RPBE ΔSCF on r2SCAN+rVV10 geometries gives a B atom (in B2H4; bonded to 3 H and B, and to Ru of the surface) of reacted B2H6 (split into B2H4 (on Ru) and 2 × H (on Ru)) on pristine RuAl(110) (coverage 1.00 × 10¹⁴ cm⁻²) (remark: not checked against measurements; other products may be lower) a B 1s binding energy shift with respect to B bound to 4 H and another B in gaseous B2H6 (adsorbate-free surface's work function added) of -3.96 eV.
HSE06 (partly with r2SCAN force constants) + T-matrix and Boltzmann transport gives Cl incorporated on the O sublattice in alpha-alumina (R-3c) (q = +1, defect density 1×10²⁰ cm⁻³, without phonon-carrier scattering, orientational average) (remark: the same calculation in r2SCAN missed its lab check on dopants that give free carriers; the defect's scattering is probably a little low) a LTC at room temperature with a 20 nm boundary MFP of 11.2 W/(m·K), a LTC at room temperature with a 100 nm boundary MFP of 18.2 W/(m·K) and a LTC at room temperature with a 1000 nm boundary MFP of 27.0 W/(m·K).
r2SCAN + Kubo-Greenwood on PBEsol geometries predicts that randomly distributed B interstitials in Al (aluminum) (Fm-3m) (mean over directions with stationary atoms, 12.0 defects for every 100 sites of the host lattice) (remark: not checked against measurements) has a ρ_0 of 29.5 μΩ·cm and a residual resistivity per unit defect concentration of 2.5 μΩ cm per % of sites.
B2GP-PLYP-D3(BJ)//ωB97X-D3(BJ) gives the gas-phase dissociative ionization e⁻ + IrCp(CO)(NH3) → IrCp(CO)⁺ + NH3 + 2 e⁻ (remark: not checked against measurements) a minimum energy thermochemically required for the reaction at 0 K of 8.62 eV.
LAK + Landauer transport gives H at the Σ3 (112)[1-10] symmetric tilt grain boundary in fcc Rh (interstitial, 1.41 solute atoms per nm²) (remark: the same calculation in r2SCAN missed its lab check on pure metals' clean boundaries; may not be converged) a solute contribution to the specific grain boundary resistance of 0 fΩ m², a RA product of 0.347 fΩ m², an average electron reflection coefficient of 44.8 % and a Landauer conductance per unit area of 1.290 ×10¹⁵ S/m².
r²SCAN gives a Ga atom (bonded to 4 O; 3.80 Å from the defect) at an O vacancy holding one H (charge +1; as H on metal; the missing O was bonded to 1 In and 2 Ga; nearest metals Ga at 1.9 Å, Ga at 1.9 Å, In at 2.7 Å, Zn at 3.4 Å and In at 3.5 Å) in amorphous In-Ga-Zn oxide (In:Ga:Zn = 1:3:2) (remark: not checked against measurements; a learned potential made the glass; without the cell's charged background, about 0.2 eV higher per unit of positive charge; with the core hole its sign may differ) an initial-state gallium 1s core-electron binding energy minus its mean value in the film without defects of 0.18 eV and a Ga 1s binding energy shift in the initial-state approximation, relative to the same atom without the defect of 0.04 eV.
r2SCAN+rVV10 gives Si-doped polar orthorhombic ZrO2 (Pca2₁) with Si on 6.25% of cation sites (coherently strained (001) film, -3% biaxial, disorder represented by one Zr30Si2O64 quasirandom cell, single ferroelectric domain, 1-axis long, 3-axis parallel to the fluorite-referenced polarization) (remark: not checked against measurements) a 31 component of the piezoelectric stress tensor e of -0.57 C/m², a 32 component of the piezoelectric stress tensor e of -1.96 C/m², a 15 component of the piezoelectric stress tensor e of 0.08 C/m² and a 24 component of the piezoelectric stress tensor e of 0.89 C/m².
r2SCAN-D4/SMD//B3LYP-D4 gives the aqueous cleavage of the Si-H bond of Si(OSiH3)3-H (a cluster model of silicon's native oxide) by HF with H3O⁺ (3 further explicit waters, etchant at 1 mol/L, its parts already together, associative path) (remark: this method missed its lab check) a G(reactant complex) − G(separated reactants) at 25 °C of 41.9 kJ/mol, a G(TS1) − ΣG(isolated reactants) at 25 °C (Si–F bond formation and 2 H transfers) of 70.9 kJ/mol, a free energy of the adduct intermediate relative to the isolated reactants at 25 °C of 66.0 kJ/mol, a Gibbs free energy ΔG at 25 °C of the second transition state, in which the Si–H bond breaks and hydrogen is transferred, referenced to infinitely separated reactants of 83.5 kJ/mol and a ΔG(separated reactants → product complex) at 25 °C of -70.8 kJ/mol.